Calculated properties

monoclinic Ti₄V₂O₉ (Cc, monoclinic)
functional: r2SCAN+U
hole effective mass at 2 degrees from the direction perpendicular to the bc plane: 4.7 m_0
hole effective mass along [010]: 15 m_0
m_h* (2° from c): 17 m_0

monoclinic Rb₂Cr₂TiSe₆ (C2/m, monoclinic)
functional: r2SCAN+rVV10
m_h* along a: 0.64 m_0
hole effective mass along [010]: 0.68 m_0
effective hole mass along the ab-plane normal: 23 m_0

rhombohedral La₃RhO₆ (R3̄, rhombohedral)
functional: r²SCAN
hole effective mass in the ab plane: 10 m_0
m*_h,∥c: 9.7 m_0

orthorhombic LiO₂ (lithium superoxide) (Pbca, orthorhombic)
functional: r²SCAN
hole effective mass along [010]: 2.7 m_0
m*_h,∥c: 3.0 m_0
m_h* along a: 3.1 m_0

Ba2PuO5 (C2/c)
functional: r²SCAN
m*_h,∥c: 3.6 m_0
m_h* (⊥ bc plane): 27 m_0

trigonal LaMo(PO₄)₂ (P3̄m1, trigonal)
functional: r2SCAN+U
hole effective mass in the ab plane: 2.8 m_0

monoclinic ordered AgInTe₀.₅S₁.₅ (C2, monoclinic)
functional: r2SCAN+rVV10
hole effective mass at 21 degrees from the direction perpendicular to the bc plane: 0.40 m_0
hole effective mass along [010]: 0.96 m_0
m_h* (21° from c): 1.1 m_0

triclinic Rb₃In(IO₃)₆ (P1̄, triclinic)
functional: r²SCAN
hole effective mass along [11̄0]: 0.62 m_0
effective mass of holes at an angle of 5° to [110]: 3.3 m_0
m* of holes at 5° from the normal to (001): 19 m_0

triclinic Ru₃Al₂Si₃ (P1̄, triclinic)
functional: r²SCAN
effective mass of holes at an angle of 19° to [11̄0]: 0.10 m_0
m_h* (11° from c): 0.33 m_0
hole effective mass at 15 degrees from the direction perpendicular to the bc plane: 0.56 m_0

monoclinic NdSmCl₃ (C2/m, monoclinic)
functional: r2SCAN+rVV10
valence-band hole effective mass at an angle of 5° to a: 1.7 m_0
hole effective mass along [010]: 1.9 m_0
m* of holes at 5° from the normal to (001): 12 m_0

monoclinic RbCO₂N₄ (C2/c, monoclinic)
functional: r²SCAN
hole effective mass along [010]: 16 m_0
m_h* (⊥ bc plane): 16 m_0
m*_h,∥c: 48 m_0

triclinic ZrI₂ (zirconium diiodide) (P1̄, triclinic)
functional: r2SCAN+rVV10
hole effective mass at 7° from the b axis: 4.0 m_0
valence-band hole effective mass at an angle of 13° to a: 11 m_0
m* of holes at 9° from the normal to (001): 28 m_0

hexagonal NpHCl₂ (P6₃/mmc, hexagonal)
functional: r2SCAN+rVV10
hole effective mass in the ab plane: 9.4 m_0

triclinic K₃Nd(C₂O₄)₃·3H₂O (P1̄, triclinic)
functional: r2SCAN+rVV10
effective mass of holes at an angle of 5° to [011̄]: 16 m_0
hole effective mass at 23 degrees from the direction perpendicular to the bc plane: 36 m_0

NaCdPSe4 (I-4)
functional: r2SCAN+rVV10
hole effective mass in the ab plane: 1.5 m_0
m*_h,∥c: 4.3 m_0

CuSbO3F (P-1)
functional: r²SCAN
m_h* (6° from c): 8.7 m_0
m_h* (7° from b*): 22 m_0
valence-band hole effective mass at an angle of 5° to a: 50 m_0

triclinic MoH₂Br₆ (P1̄, triclinic)
functional: r2SCAN+U+rVV10
m_h* along a: 0.89 m_0
m_h* (7° from b*): 1.3 m_0

triclinic C₈H₃₄Al₂N₆O₁₆P₄ (P1̄, triclinic)
functional: r2SCAN+rVV10
hole effective mass at 17° from the b axis: 10 m_0
m_h* (24° from c): 17 m_0

orthorhombic AgBSe₂ (Pna2₁, orthorhombic)
functional: r²SCAN
m_h* along a: 0.21 m_0
hole effective mass along [010]: 1.2 m_0
m*_h,∥c: 1.6 m_0

MgGa2TeSe3 (P1)
functional: r2SCAN+rVV10
m_h* (17° from c): 0.32 m_0
m_h* (19° from b*): 2.6 m_0
hole effective mass at 14 degrees from the direction perpendicular to the bc plane: 3.5 m_0

trigonal KScMo₂O₈ (potassium scandium molybdate) (P3̄m1, trigonal)
functional: r²SCAN
hole effective mass in the ab plane: 2.8 m_0
m*_h,∥c: 7.6 m_0

orthorhombic La₂AuAlSe₅ (Cmc2₁, orthorhombic)
functional: r2SCAN+rVV10
hole effective mass along [010]: 0.52 m_0
m_h* along a: 0.81 m_0
m*_h,∥c: 2.6 m_0

orthorhombic KScCl₄ (Pbcn, orthorhombic)
functional: r2SCAN+rVV10
m_h* along a: 2.8 m_0
m*_h,∥c: 7.5 m_0

triclinic PtC₁₀N₂H₈Cl₄ ((2,2'-bipyridine)tetrachloroplatinum(IV)) (P1̄, triclinic)
functional: r2SCAN+rVV10
hole effective mass at 3° from the b axis: 24 m_0

trigonal Tl₃Mn₂GeCl₉ (P3̄m1, trigonal)
functional: r2SCAN+U+rVV10
hole effective mass in the ab plane: 0.98 m_0
m*_h,∥c: 3.3 m_0

monoclinic NaSO₂ (P2/c, monoclinic)
functional: r²SCAN
effective mass of holes at an angle of 3° to [101]: 1.7 m_0
hole effective mass along [010]: 5.3 m_0
effective mass of holes at an angle of 5° to [101̄]: 9.1 m_0

orthorhombic K₂NaScBi₂ (Ibam, orthorhombic)
functional: r2SCAN+rVV10
m*_h,∥c: 0.54 m_0
m_h* along a: 1.1 m_0
hole effective mass along [010]: 28 m_0

monoclinic BiInCl₄ (C2/c, monoclinic)
functional: r2SCAN+rVV10
hole effective mass at 8 degrees from the direction perpendicular to the bc plane: 0.75 m_0
m_h* (8° from c): 2.8 m_0
hole effective mass along [010]: 3.3 m_0

C34H31NO2 (P1)
functional: r2SCAN+rVV10
effective mass of holes at an angle of 9° to [011]: 7.0 m_0
effective mass of holes at an angle of 6° to [011̄]: 11 m_0
hole effective mass at 4 degrees from the direction perpendicular to the bc plane: 24 m_0

monoclinic Zn₂CrWO₆ (P2₁/c, monoclinic)
functional: r2SCAN+U
m* of holes at 6° from the normal to (001): 12 m_0
effective mass of holes in the plane normal to that direction: 2.2 m_0

trigonal Ba₃ZnNp₂O₉ (P3̄m1, trigonal)
functional: r²SCAN
hole effective mass in the ab plane: 4.1 m_0
m*_h,∥c: 18 m_0

orthorhombic BaSrOSe (Pca2₁, orthorhombic)
functional: r2SCAN+rVV10
m*_h,∥c: 0.34 m_0
m_h* along a: 1.6 m_0